Calculated properties

Task: estimate the HSE06 on r²SCAN geometries result for an O atom (bonded to 2 Ga and 1 Zn; 3.84 Å from the defect) at an O vacancy (charge 0; the missing O was bonded to 1 Ga and 2 Zn; nearest metals Ga at 1.5 Å, Zn at 1.5 Å, Zn at 1.9 Å, Ga at 3.0 Å and Zn at 3.3 Å) in amorphous Ga-Zn oxide (Ga:Zn = 1:2) (remark: such values missed their lab check; a learned potential made the glass).
Answer: nuclear quadrupole coupling constant C_Q of ¹⁷O 4.71 MHz

Task: estimate the LAK on r²SCAN geometries result for an O atom (bonded to 4 In; 2.32 Å from the defect) at interstitial H (charge +1; as a hydroxyl; nearest metals Zn at 2.3 Å, In at 2.5 Å, In at 2.6 Å, In at 2.8 Å and In at 2.9 Å) in amorphous indium-zinc oxide (1:2 In:Zn) (remark: such values missed their lab check; a learned potential made the glass).
Answer: nuclear quadrupole coupling constant C_Q of ¹⁷O 1.12 MHz

Task: estimate the HSE06 on r²SCAN geometries result for an O atom (bonded to 2 In and 1 Ga; 3.27 Å from the defect) at an O vacancy with one H 2.2 Å away (charge -1; as H on metal; the missing O was bonded to 1 In and 3 Zn; the metals nearest to the vacant site are Zn at 1.5 Å, In at 1.9 Å, Zn at 2.4 Å, Zn at 2.5 Å and Zn at 3.7 Å) in amorphous In-Ga-Zn-O (In:Ga:Zn = 2:1:2) (remark: such values missed their lab check; a learned potential made the glass; metals trap two of the electrons, and in HSE06 such forms are almost never as stable as charge +1).
Answer: nuclear quadrupole coupling constant C_Q of ¹⁷O 4.80 MHz

Q: What does LAK on r²SCAN geometries give for an O atom (bonded to 3 In; 3.43 Å from the defect) at an O vacancy holding two H (charge 0; as two H on metals; the missing O was bonded to 3 In and 1 Ga; nearest metals In at 2.1 Å, Ga at 2.2 Å, In at 2.3 Å, In at 2.4 Å and In at 3.3 Å) in amorphous indium-gallium oxide (3:1 In:Ga) (remark: such values missed their lab check; a learned potential made the glass)?
A: The nuclear quadrupole coupling constant C_Q of ¹⁷O is 3.66 MHz.

Q: What does HSE06 on r²SCAN geometries give for an O atom (bonded to 2 In and 1 Ga at 1.82 to 2.10 Å) in amorphous In-Ga oxide (In:Ga = 1:1) (defect-free, quenched sample 8) (remark: such values missed their lab check; a learned potential made the glass)?
A: The nuclear quadrupole coupling constant C_Q of ¹⁷O is 4.90 MHz.

Task: estimate the r2SCAN result for an O atom (bonded to 4 In; 3.51 Å from the defect) at interstitial H (charge -1; as a hydroxyl; nearest metals In at 2.3 Å, In at 2.6 Å, In at 2.7 Å, In at 2.9 Å and In at 3.0 Å) in In2O3 in the amorphous phase (remark: such values missed their lab check; a learned potential made the glass; metals trap two of the electrons, and in HSE06 such forms are almost never as stable as charge +1; includes a lasting rearrangement of the glass; the sign means little, as η is near 1).
Answer: nuclear quadrupole coupling constant C_Q of ¹⁷O 1.31 MHz and ηQ 0.94

Q: What does HSE06 on r²SCAN geometries give for an O atom (bonded to 3 Ga; 3.75 Å from the defect) at an O vacancy with one H 2.0 Å away (charge -1; as H on metal; the missing O was bonded to 3 Ga; the metals nearest to the vacant site are Ga at 1.2 Å, Ga at 1.5 Å, Ga at 2.9 Å, Ga at 3.3 Å and Ga at 3.5 Å) in amorphous gallium-zinc oxide (5:1 Ga:Zn) (remark: such values missed their lab check; a learned potential made the glass; metals trap two of the electrons; includes a lasting rearrangement of the glass)?
A: The nuclear quadrupole coupling constant C_Q of ¹⁷O is 4.62 MHz.

Task: estimate the HSE06 on r²SCAN geometries result for an O atom (bonded to 3 In and 1 Zn; 3.88 Å from the defect) at an O vacancy (charge +2; the missing O was bonded to 4 In; nearest metals In at 2.2 Å, In at 2.4 Å, In at 2.5 Å, In at 2.8 Å and Zn at 3.3 Å) in amorphous In-Ga-Zn-O (In:Ga:Zn = 3:1:1) (remark: such values missed their lab check; a learned potential made the glass; includes a lasting rearrangement of the glass).
Answer: nuclear quadrupole coupling constant C_Q of ¹⁷O -3.32 MHz

Task: estimate the LAK on r²SCAN geometries result for an O atom (bonded to 2 In and 2 Zn; to 1 In and 2 Zn without the defect; 3.88 Å from the defect) at an O vacancy holding one H (charge +1; as H on metal; the missing O was bonded to 1 In and 3 Zn; nearest metals In at 1.8 Å, Zn at 2.1 Å, Zn at 2.2 Å, Zn at 2.2 Å and In at 3.3 Å) in amorphous indium-zinc oxide (1:3 In:Zn) (remark: such values missed their lab check; a learned potential made the glass).
Answer: nuclear quadrupole coupling constant C_Q of ¹⁷O -1.68 MHz

Q: What does HSE06 on r²SCAN geometries give for an O atom (bonded to 3 In and 1 Zn; 3.50 Å from the defect) at an O vacancy with one H 2.0 Å away (charge -1; as H on metal; the missing O was bonded to 1 In, 1 Ga and 1 Zn; the metals nearest to the vacant site are Zn at 1.6 Å, Ga at 1.7 Å, In at 2.3 Å, Zn at 3.4 Å and In at 3.4 Å) in amorphous In-Ga-Zn oxide (In:Ga:Zn = 5:1:6) (remark: such values missed their lab check; a learned potential made the glass; it may ionize in a larger cell; metals trap two of the electrons, and in HSE06 such forms are almost never as stable as charge +1)?
A: The nuclear quadrupole coupling constant C_Q of ¹⁷O is -3.19 MHz.

Q: What does r2SCAN give for an O atom (bonded to 3 In; 3.73 Å from the defect) at interstitial H (charge +1; as a hydroxyl; nearest metals Ga at 2.3 Å, In at 2.6 Å, In at 2.7 Å, In at 2.9 Å and In at 2.9 Å) in amorphous In-Ga-Zn-O (In:Ga:Zn = 2:3:1) (remark: such values missed their lab check; a learned potential made the glass)?
A: The nuclear quadrupole coupling constant C_Q of ¹⁷O is 5.71 MHz and the ηQ is 0.46.

Q: What does r2SCAN give for an O atom (bonded to 1 Ga and 2 Zn at 1.85 to 1.98 Å) in amorphous Ga-Zn oxide (Ga:Zn = 1:5) (defect-free, quenched sample 6) (remark: such values missed their lab check; a learned potential made the glass)?
A: The nuclear quadrupole coupling constant C_Q of ¹⁷O is 4.15 MHz and the ηQ is 0.12.

Q: What does LAK on r²SCAN geometries give for an O atom (bonded to 3 In and 1 Zn; 2.87 Å from the defect) at an O vacancy holding one H (charge +1; as H on metal; the missing O was bonded to 3 In and 1 Zn; nearest metals In at 2.3 Å, In at 2.4 Å, In at 2.4 Å, Zn at 2.7 Å and In at 2.9 Å) in amorphous indium-zinc oxide (2:1 In:Zn) (remark: such values missed their lab check; a learned potential made the glass; the structure isn't a minimum in HSE06; includes a lasting rearrangement of the glass)?
A: The nuclear quadrupole coupling constant C_Q of ¹⁷O is -3.00 MHz.

Q: What does r2SCAN give for an O atom (bonded to 1 In and 2 Ga; 2.80 Å from the defect) at an O vacancy holding two H (charge 0; as two H on metals; the missing O was bonded to 1 In, 1 Ga and 1 Zn; nearest metals Ga at 1.7 Å, Zn at 2.0 Å, In at 2.6 Å, Zn at 3.0 Å and In at 3.6 Å) in amorphous InGaZnO4 with a low mass density of 5.24 g cm⁻³ (remark: such values missed their lab check; a learned potential made the glass; includes a lasting rearrangement of the glass)?
A: The nuclear quadrupole coupling constant C_Q of ¹⁷O is 5.48 MHz and the ηQ is 0.51.

Q: What does HSE06 on r²SCAN geometries give for an O atom (neighbours Ga at 1.84 Å (which has 4 O), Zn at 2.00 Å (4 O), Zn at 2.05 Å (4 O), In at 2.37 Å (4 O); 2.57 Å from the defect) at an O vacancy with one H 3.0 Å away (charge -1; as H on metal; the missing O was bonded to 1 In and 2 Zn; the metals nearest to the vacant site are In at 1.5 Å, Zn at 1.7 Å, Zn at 2.6 Å, Ga at 3.1 Å and Zn at 3.1 Å) in amorphous In-Ga-Zn-O (In:Ga:Zn = 1:1:4) (remark: such values missed their lab check; a learned potential made the glass; metals trap two of the electrons, and in HSE06 such forms are almost never as stable as charge +1)?
A: The nuclear quadrupole coupling constant C_Q of ¹⁷O is -3.04 MHz and the ηQ is 0.64.

Q: What does r2SCAN give for an O atom (bonded to 1 In and 2 Ga; 2.86 Å from the defect) at an O vacancy holding two H (charge 0; as two H on metals; the missing O was bonded to 2 Ga and 1 Zn; nearest metals Zn at 1.7 Å, Ga at 1.9 Å, Ga at 2.1 Å, Ga at 3.1 Å and Zn at 3.3 Å) in amorphous In-Ga-Zn-O (In:Ga:Zn = 1:2:1) (remark: such values missed their lab check; a learned potential made the glass)?
A: The nuclear quadrupole coupling constant C_Q of ¹⁷O is 5.49 MHz and the ηQ is 0.64.